{"formula": "stibnite Sb2S3", "sg": "Pnma", "case": "Au on Sb's site, on the 4c site with 6 S neighbours at a mean 2.84 Å", "xc": "hybrid DFT (HSE06)", "nearest-neighbour distance dNN of Au (neighbour: S), charge +2 [Å]": 2.35, "off-center displacement of Au (charge state +2) [Å]": 1.01, "nearest-neighbour distance dNN of Au (neighbour: S), charge 0 [Å]": 2.36, "off-center displacement of Au (charge state 0) [Å]": 0.90, "nearest-neighbour distance dNN of Au (neighbour: S), charge -2 [Å]": 2.36, "off-center displacement of Au (charge state -2) [Å]": 1.44}